1. NbZr2GeO8 [P-4m2]: PBEsol (remark: doubtful) density of electronic states g(E) within roughly 0.4 eV on either side of the Fermi level 0.207 states/eV per atom
2. NbTa₂C₃ [#164]: rev-vdW-DF2 density of electronic states g(E) within roughly 0.4 eV on either side of the Fermi level 0.328 states/eV per atom